First-principles data

At the DFT (r2SCAN) level, PbSiCSn in No. 25 shows a theoretical electronic band gap of 0.00 eV.
At the EV93 level, Sr3N2 in No. 12 shows a theoretical electronic band gap of 1.04 eV.
According to DFT (LDA), ZrCrAs in No. 62 has a density of states N(E) averaged over approximately E_F ± 0.4 eV of 0.812 states/eV per atom and a highest spin moment of any atom of 1.911 μB.
According to DFT (r2SCAN), Mg2SnGe2O8 in No. 12 (remark: doubtful) has a hole effective mass (harmonic mean over directions) of 2.902 m_e.
At the DFT (r2SCAN) level, K2CuAuF6 in No. 139 shows a volume per atom of 15.2 A^3/atom.
At the AM05 level, Sr2Cd3ZnGa4 in No. 115 (remark: doubtful: it includes the strain energy of another functional's geometry) shows a formation enthalpy of -0.29 eV atom⁻¹.
At the DFT (r2SCAN) level, LaLuO3 in No. 13 shows a theoretical minimum direct band gap of 4.275 eV. Experimentally, LaLuO3 (perovskite, Pnma) has an optical gap of 5.6 eV.
At the hybrid DFT (HSE06) level, ScNi2TaO6 in No. 146 shows an average electron effective mass of 2.66 m_e.
According to AM05, ZnTe in P63mc (+2% biaxial strain in the (0001) plane, other dimensions held) has an E_strained − E_unstrained of 7.361 meV/atom and a mean biaxial stress (tension positive) of 2.131 GPa.
At the DFT (r2SCAN) level, NbVO5 in No. 9 (uniaxial strain ∥ [010]: +2%) (remark: doubtful) shows an average electron effective mass of 1.92 m_e.
According to hybrid DFT (HSE06), Cs3H2F in I4/mmm has a theoretical minimum direct band gap of 3.656 eV, a median optical excitation energy of 11.37 eV and a ΔE (vs. Cmcm phase) of 2.35 meV/atom.
At the DFT (LDA) level, Co3Si in No. 221 shows a magnetic moment of 0.30 μ_B/atom.